DFT results

Within r²SCAN, a substitutional Sn impurity at the Y site in cubic Y2O3 (in its lowest form at each charge) (remark: not checked against measurements) is found to have a relaxation volume ΔV_rel of the +1 charge state, Fermi energy at the valence band edge of -8.0 Å3, a relaxation volume ΔV_rel of the +1 charge state, Fermi energy at the conduction band edge of -3.6 Å3, a change in formation energy per unit tensile biaxial strain in the (001) plane for charge state +1 with the Fermi level at the valence band maximum of 74 meV/%, a lowest slope of formation energy vs. tensile strain among defect orientations, uniaxial stress along [110], charge +1, Fermi level at the valence band maximum of 21 meV/% and a strain coefficient of the formation energy (tension positive) for uniaxial loading along [110] with free lateral relaxation, most positive over orientations, charge +1, Fermi level at E_V of 38 meV/%.
The reaction SiH4(g) + Cl* → H* + SiH3Cl(g) (exchange with a surface group; the two bonds swap partners) at a surface Ge atom on Cl-passivated Ge(110) (1.36 nm² cell) was studied in ωB97M-V//r2SCAN+rVV10 (remark: not checked against measurements; includes the strain of a crowded layer), where its E_ads of the unreacted molecule (negative = bound) equals -0.20 eV, its ΔE_rxn from the separated reactants to the separated products equals -0.63 eV, its E(adsorbed products) − E(separated reactants), before desorption equals -0.92 eV and its E_des of the gaseous product equals 0.29 eV.
Within PBE0-D3(BJ) on r2SCAN+rVV10 geometries, the reaction Ti-O + H2O → Ti-OH + H-O of one molecule with one Ti-O bond in amorphous TiO2 (at one 1.92 Å bond picked as typical, with the attacked Ti bonded to 6 O, and the leaving O to 3 Ti at angles of 97° and 155° to the bond) (remark: the same calculation in r2SCAN+rVV10 missed its lab check on reaction energies; a learned potential made the glass; other bonds change too; the search is unsure in glasses with a metal; the attacked bond doesn't fully break) is found to have a product-state energy with the free molecule plus empty glass as the zero of energy (negative = more stable) of 0.42 eV.
Within RPBE//r2SCAN+rVV10, the reaction Al* + F* + SiCl4(g) → AlCl* + SiFCl3(g) at a top Al atom (originally bonded to 5 F) on α-AlF3(01-12) at the pentacoordinated surface site (1.92 nm² cell) (remark: not checked against measurements; a state may be metastable) is found to have a reaction energy of the ligand uptake step of 0.69 eV.
Within r2SCAN-D4/SMD//B3LYP-D4, the aqueous oxidation of the Ge-Si bond of GeH(OH)2-SiH3 (a cluster model of SiGe) by H2O2 (3 further explicit waters, etchant at 1 mol/L, multistep oxidation) (remark: this method missed its lab check) is found to have a Gibbs energy of the fourth intermediate relative to the separated reactants (with the bond broken and nothing in its place, 25 °C) of 16.9 kJ/mol, a Gibbs energy of the fifth transition state relative to the separated reactants (Ge-O forms, O-O breaks and 3 H transfers, 25 °C) of 42.1 kJ/mol and a free energy of the product complex with respect to the isolated reactants at 25 °C of -436.8 kJ mol⁻¹.
An O atom (neighbours Ga at 1.84 Å (which has 3 O), Ga at 1.85 Å (4 O), Ga at 1.95 Å (4 O); 2.67 Å from the defect) at an O vacancy (charge +1; the missing O was bonded to 2 In and 1 Ga; nearest metals In at 1.6 Å, Ga at 1.9 Å, Zn at 2.5 Å, In at 2.8 Å and Ga at 3.0 Å) in low-density non-crystalline InGaZnO4 (mass density 4.75 g/cm³) was studied in HSE06 on r2SCAN geometries (remark: not checked against measurements; a learned potential made the glass; this form is never the stable one in HSE06), where its contact hyperfine parameter for O-17 equals -26.8 MHz, its ¹⁷O hyperfine principal value (smallest in magnitude) equals -16.5 MHz, its principal ¹⁷O hyperfine coupling constant of intermediate magnitude equals -17.0 MHz and its principal value of A(¹⁷O) with the largest magnitude equals -46.9 MHz.
Within transition-state theory on optB88-vdW//r2SCAN+rVV10, the reaction Ru(PhEt)(Et-chd) → Ru(PhEt)* + Et-chd (Ru(PhEt)(Et-chd) = (1-ethyl-1,4-cyclohexadiene)(ethylbenzene)ruthenium) on amorphous Si3N4 with 4.3 NH2 and 4.3 NH per nm² (1.16 nm² cell, gas at 10 Pa) (remark: not checked against measurements; its edge-sharing tetrahedra may be unusually reactive; one patch of a glass that a learned potential made; the slab has a lower form) is found to have a k_B T² d ln k_des/dT for the gaseous product at 250 °C of 0.63 eV and a log10 k_des (k_des in s⁻¹) for the gaseous product at 250 °C of 10.2.
Within r2SCAN+rVV10, a polar Pca2_1 Hf0.5Zr0.5O2(001) slab between the Ti faces of two TiN(111) electrodes shorted together (8 cation planes thick, ordered alloy, rock-salt TiN strained to fit the film, abrupt single-domain model, polarization counted from cubic fluorite, with 1/2 O added for each outermost cation at its top interface, polarized toward the top interface) (remark: the same calculation in HSE06 missed its lab check) is found to have an electron barrier height for polarization directed away from the interface of 0.89 eV, an electron SBH at the interface on the head side of the polarization vector of 0.43 eV, a hole barrier Φ_h at the interface with negative bound polarization charge of 3.72 eV and a Schottky barrier for holes Φ_Bp (P toward the contact) of 4.18 eV.